| compound | system | functional | remark | result |
|---|---|---|---|---|
| baddeleyite-type HfO2 | Ca_Hf–S_O pair, defect charge +1, S = 1/2, O position (3 × Hf, d_avg = 2.08 Å), ~C1 point symmetry | r2SCAN on HSE06 geometries | this charge is never the stable one | net spin on all the Ca atoms 0.02 electrons; net spin on all the Hf atoms 0.01 electrons; net spin on all the O atoms 0.51 electrons; net spin on all the S atoms 0.46 electrons |
| low quartz (SiO2) | Ir_i, charge 0, spin 1/2, about C1 symmetry, nucleus: O with 2 Si at 1.61 to 1.63 Å, 2.91 Å from the atom with the most spin | r2SCAN on HSE06 geometries | in a test radical the isotropic part was over 25% off the all-electron value | isotropic ¹⁷O hyperfine coupling a -7.85 MHz; axial ¹⁷O hyperfine coupling b (A∥ = a + 2b) -2.57 MHz |